Simulation summary

Task: estimate the r²SCAN+rVV10 result for the reaction Si4H10(g) → Si2H5* + Si2H5* (dissociative adsorption) at the two atoms of one dimer (bare Si and bare Si) on otherwise Cl-covered Si(001)-2×1 (2.36 nm² cell) (remark: not checked against measurements).
Answer: ΔE_ads before reaction (negative if bound) -0.85 eV and energy change on going from the separated reactants to the product -2.69 eV

Task: estimate the rev-vdW-DF2//r²SCAN+rVV10 result for the etch step (*O)2SiF2 + H(g) → (*O)SiHF2 + *O• (H• breaking the Si-O back bond, from the Si side; once the site has reacted with 1 HF) on α-cristobalite SiO2(101) with 4.9 F per nm² (1.63 nm² cell) (remark: not checked against measurements).
Answer: adsorption energy of the reactant in the initial state, negative when bound -0.07 eV and product energy relative to the isolated reactants, at the most favourable site found 1.46 eV